First-principles data

| Crystal | Space group | Case | Theory | Remark | Result |
|---|---|---|---|---|---|
| barium nickel germanide BaNi2Ge | P6_3/mmc | (10-10) face, film thickness 3.6 Å | DFT-PBEsol | - | work function 3.56 eV |
| titanium vanadium oxide TiVO4 | C222_1 | - | DFT-r2SCAN | - | enthalpy of formation -2.95 eV per atom |
| SeSnTe | Pnma | - | DFT (LDA) | doubtful: it includes the strain energy of another functional's geometry | enthalpy of formation -0.20 eV per atom |
| intermetallic TaV5W6(001) slab | Immm | film thickness 13.0 Å | DFT-HSE06 | - | work function 4.93 eV |